With AM05, we obtain for NaMgRhH₆ (space group #216) a formation energy of -0.29 eV per atom.

Calculations on Ba3SeTe2 (space group Immm) with GGA-PBEsol yield a formation energy of -1.87 eV per atom.

With r²SCAN, we obtain for VTiSiGe3 (space group C2) a formation energy of -0.28 eV per atom.

With optPBE-vdW, we obtain for H₂P₂ZrO₆ (space group #147) a formation energy of -2.27 eV per atom.